oxygen vacancy, low-density amorphous InGaZnO4, 5.24 g/cc, 168-atom sample no. 5, Fermi level at the conduction band minimum, against ½O2; DFT (r2SCAN) (remark: a learned potential made the glass; not checked against measurements; corrected for the glass's own relaxation); formation energy of the most stable site plus percolation barrier for migration, charge +2: 3.95 eV
gaseous NbF4(NCO), name: tetrafluoro(isocyanato)niobium; B2GP-PLYP-D3(BJ)//ωB97X-D3(BJ) (remark: not checked against measurements); IE_v: 12.38 eV; adiabatic ionisation energy: 10.89 eV; vertical electron affinity: 1.56 eV; EA_ad: 2.32 eV; VDE (anion): 2.91 eV
gas-phase dissociative ionization e⁻ + Si(O)MeCl → Si(O)Me + Cl⁺ + 2 e⁻; r2SCAN-D4//ωB97X-D3(BJ) (remark: not checked against measurements); Eth (thermochemical, 0 K): 17.53 eV
short-circuited Al(110)/wurtzite AlN(0001)/Al(110) capacitor, 8 cation planes thick, fcc Al strained to fit the film, abrupt single-domain model, at the interface that the polarization points toward; r2SCAN+rVV10 (remark: not checked against measurements); interfacial separation (outermost film cations to first electrode plane): 2.50 Å; buckling of the first electrode layer: 0.12 Å; net charge of the nearer electrode half by Bader partitioning, normalised to interface area: -3.56 e/nm²; mean N Bader charge (outermost N sites of the film): -2.41 e; greatest out-of-plane protrusion of the film's N atoms past its interfacial cation layer: -0.59 Å